Relaxed structures from a DFT study of H at the coincidence interface of Cu(111) with N-terminated wurtzite AlN(000-1)

They can include metastable forms and reference structures, such as a clean host or a free molecule. Learned potentials proposed many of the starting structures, and made any amorphous part.

A periodic cell (Al36Cu87HN36), relaxed in r2SCAN with the first 31 atoms held:
160
Lattice="8.849 2.1896 0 -6.3207 6.5687 0 0 0 24.7168" pbc="T T T"
N 1.268 1.197 20.802
N 4.221 1.946 20.802
N 7.165 2.668 20.793
N -0.849 3.388 20.788
N 2.096 4.128 20.802
N 5.052 4.867 20.788
N -2.939 5.585 20.788
N -0.002 6.317 20.793
N 2.95 7.044 20.793
Al 0.83 2.898 21.421
Al 3.788 3.657 21.421
Al -4.21 4.382 21.43
Al 6.73 4.368 21.43
Al -1.256 5.09 21.43
Al 1.677 5.837 21.444
Al -3.354 7.285 21.421
Al -0.411 8.023 21.444
Al 2.526 8.738 21.444
Cu -1.247 3.169 23.728
Cu 5.062 5.321 23.728
Cu -2.551 5.35 23.728
Cu -0.003 0.985 23.821
Cu 6.315 3.136 23.768
Cu 0.018 5.347 23.768
Cu 2.548 5.335 23.821
Cu -5.069 5.356 23.768
Cu -1.281 7.52 23.821
Cu 1.264 7.533 23.75
Cu 2.514 0.971 23.884
Cu 3.793 3.137 23.884
Cu 1.278 3.162 23.884
Cu -3.799 4.598 1.123
Cu -1.264 4.612 1.127
Cu 6.331 4.601 1.123
Cu -0.006 2.419 1.177
Cu 2.529 2.413 1.214
Cu 5.072 2.405 1.187
Cu 7.585 2.407 1.167
Cu 1.265 4.62 1.188
Cu 3.802 4.608 1.173
Cu -5.07 6.784 1.189
Cu -2.528 6.782 1.174
Cu 0.006 6.795 1.167
Cu 2.523 6.797 1.167
Cu -1.27 1.677 3.222
Cu 1.26 1.671 3.24
Cu 3.798 1.667 3.236
Cu 6.322 1.671 3.237
Cu -2.528 3.865 3.198
Cu -0.008 3.865 3.226
Cu 2.527 3.87 3.233
Cu 5.062 3.87 3.216
Cu -3.787 6.043 3.224
Cu -1.262 6.047 3.227
Cu 1.26 6.056 3.237
Cu 3.794 6.058 3.219
Cu 2.523 8.241 3.236
Cu -0.003 0.943 5.292
Cu 2.528 0.931 5.292
Cu -1.265 3.138 5.298
Cu 1.267 3.133 5.29
Cu 3.796 3.125 5.275
Cu 6.32 3.133 5.286
Cu -5.058 5.317 5.29
Cu -2.527 5.311 5.306
Cu -0.006 5.317 5.305
Cu 2.528 5.32 5.287
Cu 5.061 5.319 5.286
Cu -1.268 7.502 5.3
Cu 1.258 7.506 5.299
Cu 0.018 2.399 7.341
Cu 2.533 2.382 7.34
Cu 5.063 2.392 7.342
Cu 7.597 2.388 7.342
Cu 3.788 4.554 7.325
Cu 2.518 6.757 7.345
Cu -3.804 4.559 7.357
Cu -1.273 4.594 7.409
Cu 1.255 4.583 7.355
Cu 6.338 4.58 7.352
Cu -5.061 6.756 7.353
Cu -2.541 6.768 7.368
Cu -0.021 6.771 7.366
Cu 1.297 1.608 9.416
Cu -1.195 1.656 9.393
Cu 3.813 1.694 9.424
Cu 6.372 1.693 9.405
Cu 2.488 3.839 9.412
Cu -0.022 3.853 9.439
Cu 5.1 3.853 9.396
Cu -3.794 5.971 9.421
Cu 1.195 6.042 9.417
Cu 3.747 5.967 9.384
Cu 2.551 8.162 9.431
Cu -2.534 3.833 9.471
Cu -1.301 6.082 9.513
Cu 0.037 0.801 11.417
Cu 2.706 0.788 11.406
Cu 1.195 3.018 11.407
Cu 3.838 3.39 11.413
Cu -4.017 4.422 11.389
Cu 6.456 4.418 11.386
Cu 2.342 5.355 11.413
Cu -1.131 7.832 11.424
Cu 1.265 7.505 11.506
H -1.263 5.086 12.285
N 8.814 2.205 13.232
N 1.71 5.859 13.226
N -0.427 7.994 13.248
N 0.847 2.927 13.306
N 3.792 3.642 13.33
N -4.201 4.388 13.294
N 6.722 4.381 13.286
N -1.259 5.098 13.309
N -3.379 7.295 13.323
Al 7.13 2.68 13.832
Al -0.843 3.363 13.85
Al 2.969 7.081 13.824
Al 1.254 1.218 13.863
Al 4.207 1.938 13.88
Al 2.109 4.143 13.869
Al 5.047 4.873 13.858
Al -2.968 5.603 13.874
Al 0.034 6.319 13.853
N 2.948 7.063 15.749
N 1.256 1.211 15.776
N 4.215 1.939 15.786
N 7.152 2.667 15.753
N -0.847 3.402 15.762
N 2.103 4.14 15.778
N 5.05 4.867 15.778
N -2.939 5.592 15.777
N 0.004 6.313 15.755
Al 8.838 2.188 16.366
Al 0.839 2.918 16.369
Al 3.791 3.647 16.373
Al 6.735 4.373 16.361
Al -1.259 5.1 16.379
Al 1.693 5.843 16.371
Al 4.632 6.57 16.364
Al -3.375 7.294 16.375
Al -0.421 8.018 16.372
N 0.841 2.912 18.282
N 3.789 3.644 18.285
N 6.738 4.37 18.273
N -1.259 5.101 18.28
N 1.687 5.836 18.278
N 4.633 6.569 18.274
N -3.372 7.293 18.285
N -0.421 8.018 18.279
N 2.523 8.753 18.277
Al 1.262 1.207 18.885
Al 4.216 1.941 18.885
Al 7.16 2.669 18.882
Al -0.847 3.394 18.878
Al 2.103 4.132 18.885
Al 5.054 4.865 18.874
Al -2.947 5.588 18.877
Al 0.002 6.318 18.886
Al 2.95 7.053 18.883

A periodic cell (Al36Cu88HN36), relaxed in r2SCAN with the first 31 atoms held:
161
Lattice="8.849 2.1896 0 -6.3207 6.5687 0 0 0 24.7168" pbc="T T T"
N 1.268 1.197 20.802
N 4.221 1.946 20.802
N 7.165 2.668 20.793
N -0.849 3.388 20.788
N 2.096 4.128 20.802
N 5.052 4.867 20.788
N -2.939 5.585 20.788
N -0.002 6.317 20.793
N 2.95 7.044 20.793
Al 0.83 2.898 21.421
Al 3.788 3.657 21.421
Al -4.21 4.382 21.43
Al 6.73 4.368 21.43
Al -1.256 5.09 21.43
Al 1.677 5.837 21.444
Al -3.354 7.285 21.421
Al -0.411 8.023 21.444
Al 2.526 8.738 21.444
Cu -1.247 3.169 23.728
Cu 5.062 5.321 23.728
Cu -2.551 5.35 23.728
Cu -0.003 0.985 23.821
Cu 6.315 3.136 23.768
Cu 0.018 5.347 23.768
Cu 2.548 5.335 23.821
Cu -5.069 5.356 23.768
Cu -1.281 7.52 23.821
Cu 1.264 7.533 23.75
Cu 2.514 0.971 23.884
Cu 3.793 3.137 23.884
Cu 1.278 3.162 23.884
Cu -3.826 4.586 1.119
Cu -1.291 4.599 1.122
Cu 6.302 4.589 1.121
Cu -0.033 2.408 1.171
Cu 2.503 2.401 1.213
Cu 5.044 2.392 1.186
Cu 7.557 2.394 1.16
Cu 1.239 4.608 1.186
Cu 3.774 4.595 1.173
Cu -5.097 6.772 1.183
Cu -2.554 6.77 1.171
Cu -0.02 6.782 1.164
Cu 2.496 6.785 1.162
Cu 1.207 1.648 3.233
Cu 3.746 1.644 3.235
Cu 6.271 1.647 3.228
Cu -1.323 1.652 3.212
Cu -2.58 3.843 3.189
Cu -0.059 3.843 3.218
Cu 2.476 3.847 3.233
Cu 5.008 3.846 3.215
Cu -3.84 6.022 3.214
Cu -1.313 6.024 3.218
Cu 1.211 6.034 3.231
Cu 3.74 6.036 3.212
Cu 2.471 8.219 3.228
Cu -0.082 0.907 5.283
Cu 2.451 0.897 5.285
Cu -1.342 3.099 5.28
Cu 1.189 3.094 5.285
Cu 3.72 3.091 5.278
Cu 6.243 3.096 5.277
Cu -2.602 5.28 5.286
Cu -0.076 5.284 5.289
Cu 2.453 5.284 5.284
Cu 4.984 5.285 5.271
Cu -1.34 7.469 5.291
Cu 1.182 7.473 5.291
Cu 3.713 7.475 5.277
Cu -0.092 2.347 7.339
Cu 2.432 2.339 7.339
Cu 4.962 2.347 7.341
Cu 7.486 2.341 7.34
Cu -3.905 4.526 7.328
Cu 1.153 4.527 7.347
Cu 3.693 4.518 7.325
Cu 6.232 4.533 7.336
Cu -5.167 6.719 7.338
Cu 2.416 6.712 7.327
Cu -1.364 4.545 7.359
Cu -2.632 6.726 7.354
Cu -0.118 6.72 7.361
Cu -1.336 1.573 9.401
Cu 1.172 1.569 9.416
Cu 3.69 1.628 9.421
Cu 6.218 1.6 9.409
Cu -2.67 3.814 9.384
Cu -0.165 3.791 9.443
Cu 2.374 3.793 9.405
Cu 4.962 3.815 9.398
Cu 3.651 5.941 9.373
Cu -3.925 5.952 9.391
Cu 1.093 5.963 9.4
Cu 2.42 8.104 9.401
Cu -1.42 5.983 9.49
Cu -0.009 0.665 11.42
Cu 2.562 0.726 11.406
Cu -1.602 2.968 11.372
Cu 1.047 2.991 11.413
Cu 6.201 3.055 11.432
Cu 3.666 3.24 11.405
Cu -4.029 4.471 11.356
Cu 2.324 5.325 11.391
Cu -1.328 7.547 11.445
Cu 1.118 7.391 11.459
H -1.205 5.118 12.314
N -2.076 2.198 13.204
N 1.732 5.876 13.215
N -0.394 8.028 13.237
N 0.021 0.035 13.287
N 2.983 0.738 13.311
N 0.877 2.945 13.344
N 3.82 3.648 13.307
N -4.167 4.396 13.27
N -1.225 5.115 13.341
Al 5.083 4.879 13.808
Al 3.002 7.087 13.814
Al 1.297 1.237 13.879
Al 4.233 1.957 13.888
Al 7.195 2.693 13.869
Al -0.804 3.373 13.897
Al 2.142 4.163 13.867
Al -2.949 5.613 13.877
Al 0.072 6.343 13.87
N 5.082 4.871 15.744
N 2.972 7.067 15.745
N 1.288 1.224 15.788
N 4.24 1.948 15.786
N 7.175 2.683 15.765
N -0.829 3.409 15.782
N 2.128 4.154 15.777
N -2.918 5.601 15.776
N 0.028 6.329 15.762
Al 0.02 0.005 16.368
Al -2.099 2.194 16.38
Al 0.868 2.929 16.378
Al 3.817 3.66 16.367
Al -4.194 4.381 16.357
Al -1.24 5.114 16.387
Al 1.718 5.853 16.378
Al -3.35 7.302 16.385
Al -0.4 8.031 16.384
N -2.1 2.186 18.279
N 0.855 2.919 18.285
N 3.803 3.65 18.279
N -4.203 4.381 18.268
N -1.247 5.107 18.282
N 1.699 5.842 18.279
N -6.312 6.568 18.276
N -3.357 7.298 18.289
N -0.408 8.024 18.282
Al 1.274 1.212 18.889
Al 4.227 1.948 18.891
Al 7.174 2.673 18.889
Al -0.834 3.4 18.884
Al 2.116 4.137 18.889
Al 5.063 4.869 18.882
Al -2.936 5.591 18.882
Al 0.014 6.323 18.892
Al 2.963 7.056 18.886

A periodic cell (Al36Cu87HN36), relaxed in r2SCAN with the first 31 atoms held:
160
Lattice="8.849 2.1896 0 -6.3207 6.5687 0 0 0 24.7168" pbc="T T T"
N 1.268 1.197 20.802
N 4.221 1.946 20.802
N 7.165 2.668 20.793
N -0.849 3.388 20.788
N 2.096 4.128 20.802
N 5.052 4.867 20.788
N -2.939 5.585 20.788
N -0.002 6.317 20.793
N 2.95 7.044 20.793
Al 0.83 2.898 21.421
Al 3.788 3.657 21.421
Al -4.21 4.382 21.43
Al 6.73 4.368 21.43
Al -1.256 5.09 21.43
Al 1.677 5.837 21.444
Al -3.354 7.285 21.421
Al -0.411 8.023 21.444
Al 2.526 8.738 21.444
Cu -1.247 3.169 23.728
Cu 5.062 5.321 23.728
Cu -2.551 5.35 23.728
Cu -0.003 0.985 23.821
Cu 6.315 3.136 23.768
Cu 0.018 5.347 23.768
Cu 2.548 5.335 23.821
Cu -5.069 5.356 23.768
Cu -1.281 7.52 23.821
Cu 1.264 7.533 23.75
Cu 2.514 0.971 23.884
Cu 3.793 3.137 23.884
Cu 1.278 3.162 23.884
Cu -3.798 4.603 1.121
Cu -1.263 4.618 1.124
Cu 6.33 4.605 1.121
Cu -0.006 2.424 1.177
Cu 2.531 2.417 1.216
Cu 5.073 2.409 1.189
Cu 7.585 2.411 1.166
Cu 1.268 4.625 1.19
Cu 3.803 4.611 1.175
Cu -5.07 6.789 1.188
Cu -2.526 6.788 1.176
Cu 0.008 6.8 1.169
Cu 2.524 6.802 1.166
Cu -1.272 1.683 3.22
Cu 1.259 1.68 3.237
Cu 3.801 1.677 3.242
Cu 6.325 1.679 3.24
Cu -2.526 3.874 3.192
Cu -0.006 3.877 3.222
Cu 2.532 3.877 3.24
Cu 5.063 3.877 3.22
Cu -3.788 6.054 3.218
Cu -1.259 6.057 3.227
Cu 1.266 6.066 3.238
Cu 3.797 6.067 3.216
Cu 2.523 8.25 3.236
Cu 2.526 0.946 5.289
Cu -0.005 0.955 5.29
Cu -1.263 3.147 5.285
Cu 1.266 3.148 5.287
Cu 3.804 3.136 5.29
Cu 6.32 3.141 5.298
Cu -5.056 5.331 5.286
Cu -2.528 5.328 5.29
Cu 0.005 5.335 5.303
Cu 2.536 5.333 5.291
Cu 5.063 5.333 5.278
Cu -1.26 7.517 5.306
Cu 1.263 7.519 5.307
Cu 0.02 2.412 7.341
Cu 2.532 2.402 7.334
Cu -3.803 4.58 7.347
Cu 3.799 4.573 7.335
Cu 6.336 4.597 7.346
Cu -5.061 6.774 7.349
Cu 2.523 6.771 7.348
Cu 5.076 2.399 7.38
Cu 7.591 2.401 7.355
Cu -1.267 4.604 7.353
Cu 1.266 4.601 7.364
Cu -2.54 6.79 7.351
Cu -0.002 6.798 7.388
Cu 1.304 1.636 9.423
Cu -1.205 1.666 9.385
Cu 3.828 1.7 9.423
Cu 2.503 3.84 9.412
Cu -2.532 3.857 9.431
Cu -0.032 3.881 9.422
Cu 5.102 3.873 9.418
Cu -3.782 6.007 9.417
Cu 3.754 6.002 9.389
Cu -1.284 6.101 9.409
Cu 2.553 8.204 9.41
Cu 6.358 1.701 9.539
Cu 1.214 6.055 9.461
Cu 2.704 0.827 11.4
Cu 0 0.856 11.413
Cu 1.111 3.072 11.41
Cu 3.843 3.267 11.4
Cu -3.959 4.462 11.396
Cu 6.52 4.5 11.394
Cu -1.324 4.75 11.389
Cu 2.439 5.272 11.426
Cu 1.54 7.444 11.505
H 5.764 1.478 12.292
N 8.808 2.187 13.222
N 1.718 5.863 13.206
N 0.844 2.915 13.32
N 3.793 3.63 13.302
N -4.203 4.378 13.3
N 6.726 4.369 13.302
N -1.257 5.086 13.277
N -3.383 7.287 13.308
N -0.437 8.008 13.312
Al -2.934 5.59 13.843
Al 0.016 6.264 13.824
Al 2.977 7.072 13.842
Al 1.254 1.203 13.858
Al 4.165 1.934 13.899
Al 7.158 2.695 13.87
Al -0.849 3.388 13.851
Al 2.108 4.136 13.861
Al 5.046 4.863 13.854
N 0.008 6.319 15.739
N 1.254 1.203 15.773
N 4.212 1.935 15.79
N 7.152 2.66 15.767
N -0.847 3.392 15.773
N 2.105 4.138 15.77
N 5.048 4.858 15.775
N -2.943 5.591 15.77
N 2.948 7.059 15.756
Al 0.839 2.912 16.365
Al 3.789 3.646 16.378
Al -4.212 4.377 16.359
Al 6.733 4.372 16.367
Al -1.26 5.099 16.358
Al 1.689 5.84 16.368
Al -3.379 7.284 16.375
Al -0.423 8.01 16.38
Al 2.52 8.751 16.377
N 0.843 2.909 18.28
N 3.788 3.642 18.287
N 6.737 4.367 18.277
N -1.259 5.1 18.271
N 1.686 5.834 18.276
N 4.633 6.566 18.273
N -3.373 7.291 18.285
N -0.422 8.015 18.282
N 2.524 8.751 18.282
Al 1.262 1.206 18.887
Al 4.214 1.939 18.887
Al 7.16 2.668 18.885
Al -0.846 3.394 18.873
Al 2.102 4.13 18.886
Al 5.053 4.863 18.875
Al -2.945 5.585 18.874
Al 0.001 6.314 18.885
Al 2.95 7.049 18.883

A periodic cell (Al36Cu87HN36), relaxed in r2SCAN with the first 31 atoms held:
160
Lattice="8.849 2.1896 0 -6.3207 6.5687 0 0 0 24.7168" pbc="T T T"
N 1.268 1.197 20.802
N 4.221 1.946 20.802
N 7.165 2.668 20.793
N -0.849 3.388 20.788
N 2.096 4.128 20.802
N 5.052 4.867 20.788
N -2.939 5.585 20.788
N -0.002 6.317 20.793
N 2.95 7.044 20.793
Al 0.83 2.898 21.421
Al 3.788 3.657 21.421
Al -4.21 4.382 21.43
Al 6.73 4.368 21.43
Al -1.256 5.09 21.43
Al 1.677 5.837 21.444
Al -3.354 7.285 21.421
Al -0.411 8.023 21.444
Al 2.526 8.738 21.444
Cu -1.247 3.169 23.728
Cu 5.062 5.321 23.728
Cu -2.551 5.35 23.728
Cu -0.003 0.985 23.821
Cu 6.315 3.136 23.768
Cu 0.018 5.347 23.768
Cu 2.548 5.335 23.821
Cu -5.069 5.356 23.768
Cu -1.281 7.52 23.821
Cu 1.264 7.533 23.75
Cu 2.514 0.971 23.884
Cu 3.793 3.137 23.884
Cu 1.278 3.162 23.884
Cu -3.791 4.599 1.124
Cu -1.256 4.613 1.124
Cu 6.337 4.601 1.123
Cu 0.001 2.421 1.178
Cu 2.536 2.416 1.217
Cu 5.078 2.407 1.187
Cu 7.593 2.409 1.166
Cu 1.273 4.621 1.192
Cu 3.808 4.609 1.175
Cu -5.062 6.787 1.19
Cu -2.52 6.785 1.173
Cu 0.015 6.797 1.165
Cu 2.531 6.8 1.166
Cu -1.257 1.678 3.224
Cu 1.271 1.676 3.244
Cu 3.811 1.671 3.237
Cu 6.338 1.675 3.231
Cu -2.513 3.865 3.192
Cu 0.006 3.868 3.229
Cu 2.541 3.872 3.243
Cu 5.073 3.871 3.219
Cu -3.773 6.049 3.22
Cu -1.244 6.049 3.221
Cu 1.279 6.06 3.235
Cu 3.808 6.062 3.22
Cu 2.539 8.248 3.237
Cu 2.544 0.941 5.292
Cu 0.017 0.952 5.304
Cu -1.245 3.136 5.3
Cu 1.284 3.139 5.303
Cu 3.815 3.125 5.29
Cu 6.338 3.133 5.289
Cu -5.035 5.327 5.287
Cu -2.505 5.314 5.286
Cu 0.025 5.321 5.301
Cu 2.549 5.323 5.296
Cu 5.081 5.323 5.279
Cu -1.242 7.507 5.288
Cu 1.285 7.515 5.29
Cu 7.62 2.393 7.346
Cu -3.773 4.571 7.344
Cu 3.822 4.558 7.326
Cu -2.515 6.779 7.334
Cu 0.029 6.785 7.347
Cu 2.548 6.763 7.339
Cu 0.045 2.409 7.373
Cu 2.55 2.388 7.363
Cu 5.091 2.388 7.358
Cu -1.236 4.593 7.368
Cu 1.281 4.582 7.388
Cu 6.358 4.58 7.353
Cu -5.035 6.768 7.36
Cu -1.165 1.644 9.399
Cu 3.828 1.698 9.432
Cu 6.399 1.697 9.434
Cu 2.53 3.841 9.428
Cu -2.498 3.852 9.432
Cu 5.137 3.864 9.415
Cu -3.757 5.992 9.41
Cu 1.246 6.028 9.436
Cu 3.792 5.976 9.367
Cu -1.244 6.11 9.381
Cu 2.58 8.157 9.42
Cu 1.316 1.635 9.476
Cu -0.008 3.857 9.509
Cu 0.04 0.717 11.401
Cu 2.693 0.751 11.411
Cu -2.268 2.372 11.391
Cu 3.887 3.302 11.401
Cu -3.984 4.454 11.393
Cu -1.452 4.909 11.406
Cu 2.508 5.371 11.415
Cu -1.149 7.633 11.423
Cu 1.252 7.416 11.517
H 0.832 2.962 12.316
N 8.81 2.209 13.235
N 1.706 5.856 13.197
N -0.434 7.984 13.235
N 2.925 0.727 13.324
N 0.826 2.928 13.34
N 3.776 3.635 13.299
N -4.217 4.384 13.301
N 6.716 4.375 13.296
N -1.273 5.09 13.306
Al 7.118 2.671 13.823
Al 5.034 4.866 13.847
Al 0.004 6.289 13.827
Al 2.956 7.08 13.827
Al 1.249 1.189 13.886
Al 4.203 1.932 13.866
Al -0.896 3.399 13.883
Al 2.118 4.163 13.87
Al -2.953 5.594 13.863
N 7.144 2.664 15.749
N 0.003 6.312 15.749
N 2.938 7.061 15.748
N 1.246 1.217 15.78
N 4.208 1.938 15.776
N -0.85 3.392 15.781
N 2.093 4.135 15.768
N 5.04 4.862 15.77
N -2.954 5.593 15.78
Al 8.827 2.186 16.368
Al 0.832 2.918 16.389
Al 3.785 3.643 16.371
Al 6.724 4.365 16.363
Al -1.267 5.103 16.365
Al 1.683 5.842 16.37
Al 4.624 6.568 16.36
Al -3.38 7.293 16.374
Al -0.427 8.012 16.364
N 0.839 2.912 18.29
N 3.784 3.642 18.282
N 6.732 4.368 18.274
N -1.264 5.1 18.275
N 1.684 5.834 18.277
N 4.628 6.566 18.273
N -3.376 7.294 18.285
N -0.426 8.016 18.275
N 2.519 8.752 18.276
Al 1.259 1.205 18.889
Al 4.213 1.94 18.885
Al 7.155 2.667 18.882
Al -0.853 3.395 18.877
Al 2.101 4.132 18.89
Al 5.049 4.863 18.874
Al -2.95 5.587 18.874
Al -0.002 6.316 18.883
Al 2.946 7.051 18.883

A periodic cell (Al36Cu88HN36), relaxed in r2SCAN with the first 31 atoms held:
161
Lattice="8.849 2.1896 0 -6.3207 6.5687 0 0 0 24.7168" pbc="T T T"
N 1.268 1.197 20.802
N 4.221 1.946 20.802
N 7.165 2.668 20.793
N -0.849 3.388 20.788
N 2.096 4.128 20.802
N 5.052 4.867 20.788
N -2.939 5.585 20.788
N -0.002 6.317 20.793
N 2.95 7.044 20.793
Al 0.83 2.898 21.421
Al 3.788 3.657 21.421
Al -4.21 4.382 21.43
Al 6.73 4.368 21.43
Al -1.256 5.09 21.43
Al 1.677 5.837 21.444
Al -3.354 7.285 21.421
Al -0.411 8.023 21.444
Al 2.526 8.738 21.444
Cu -1.247 3.169 23.728
Cu 5.062 5.321 23.728
Cu -2.551 5.35 23.728
Cu -0.003 0.985 23.821
Cu 6.315 3.136 23.768
Cu 0.018 5.347 23.768
Cu 2.548 5.335 23.821
Cu -5.069 5.356 23.768
Cu -1.281 7.52 23.821
Cu 1.264 7.533 23.75
Cu 2.514 0.971 23.884
Cu 3.793 3.137 23.884
Cu 1.278 3.162 23.884
Cu -3.824 4.623 1.117
Cu -1.289 4.636 1.115
Cu 6.305 4.624 1.116
Cu -0.031 2.442 1.166
Cu 2.505 2.437 1.211
Cu 5.047 2.428 1.185
Cu 7.559 2.43 1.159
Cu 1.242 4.644 1.18
Cu 3.778 4.631 1.167
Cu -5.095 6.809 1.183
Cu -2.552 6.807 1.173
Cu -0.018 6.819 1.161
Cu 2.498 6.822 1.158
Cu -1.318 1.718 3.205
Cu 1.21 1.717 3.229
Cu 3.75 1.714 3.232
Cu 6.276 1.713 3.225
Cu -2.577 3.91 3.179
Cu -0.054 3.911 3.204
Cu 2.483 3.917 3.227
Cu 5.014 3.915 3.208
Cu -3.838 6.092 3.216
Cu -1.309 6.091 3.214
Cu 1.216 6.101 3.224
Cu 3.745 6.107 3.208
Cu 2.476 8.286 3.225
Cu -0.073 1.005 5.279
Cu 2.452 1.003 5.282
Cu -1.336 3.198 5.258
Cu 1.197 3.203 5.27
Cu 3.727 3.194 5.273
Cu 6.249 3.192 5.268
Cu -5.128 5.388 5.285
Cu -2.599 5.379 5.277
Cu -0.069 5.382 5.279
Cu 2.46 5.392 5.278
Cu 4.987 5.391 5.261
Cu -1.336 7.568 5.282
Cu 1.194 7.571 5.283
Cu -0.072 2.483 7.306
Cu 2.436 2.478 7.33
Cu 4.966 2.477 7.334
Cu 7.502 2.46 7.325
Cu -3.891 4.657 7.341
Cu -1.356 4.666 7.337
Cu 1.171 4.671 7.343
Cu 3.696 4.656 7.315
Cu 6.229 4.67 7.298
Cu -2.64 6.858 7.332
Cu -0.1 6.86 7.333
Cu 2.429 6.854 7.348
Cu -5.158 6.843 7.361
Cu -1.368 1.764 9.283
Cu 1.179 1.734 9.398
Cu 3.688 1.792 9.41
Cu 6.206 1.804 9.405
Cu -2.626 3.95 9.419
Cu -0.123 3.947 9.413
Cu 2.404 3.96 9.416
Cu 4.972 3.983 9.378
Cu -3.902 6.084 9.428
Cu 1.105 6.145 9.41
Cu 3.652 6.104 9.381
Cu -1.393 6.169 9.369
Cu 2.425 8.29 9.499
Cu -0.276 1.211 11.308
Cu 2.487 0.934 11.399
Cu 1.118 3.213 11.412
Cu 3.774 3.418 11.404
Cu -4.031 4.452 11.4
Cu 6.398 4.582 11.37
Cu -1.352 4.86 11.383
Cu 2.307 5.537 11.418
Cu -1.389 7.6 11.411
Cu 0.967 7.622 11.435
H -6.013 6.288 12.385
N -0.382 7.953 13.175
N 0.866 2.897 13.317
N 3.826 3.614 13.329
N 6.764 4.34 13.266
N -4.191 4.365 13.318
N -1.247 5.069 13.293
N 1.741 5.824 13.28
N -3.352 7.28 13.287
N -6.272 6.535 13.361
Al 7.129 2.643 13.832
Al -0.828 3.372 13.849
Al 0.033 6.26 13.828
Al 1.331 1.235 13.924
Al 4.253 1.912 13.854
Al 2.141 4.11 13.876
Al 5.081 4.844 13.852
Al -2.921 5.578 13.851
Al 3 6.974 13.943
N 7.186 2.639 15.737
N 1.284 1.193 15.802
N 4.248 1.914 15.766
N -0.825 3.373 15.771
N 2.128 4.112 15.787
N 5.079 4.843 15.774
N -2.928 5.578 15.775
N 0.028 6.296 15.752
N 2.972 7.03 15.814
Al 0.857 2.903 16.387
Al 3.818 3.622 16.369
Al 6.761 4.348 16.363
Al -4.179 4.355 16.384
Al -1.243 5.083 16.359
Al 1.7 5.809 16.39
Al -3.341 7.274 16.386
Al -0.395 7.992 16.372
Al 2.543 8.736 16.394
N 0.853 2.901 18.291
N 3.804 3.63 18.282
N -4.199 4.364 18.286
N 6.752 4.354 18.272
N -1.248 5.089 18.272
N 1.696 5.82 18.289
N -3.356 7.284 18.29
N -0.406 8.008 18.276
N 2.536 8.743 18.288
Al 1.276 1.198 18.892
Al 4.23 1.931 18.89
Al 7.171 2.658 18.891
Al -0.838 3.385 18.878
Al 2.117 4.118 18.891
Al 5.067 4.85 18.879
Al -2.931 5.578 18.881
Al 0.01 6.305 18.888
Al 2.962 7.038 18.887
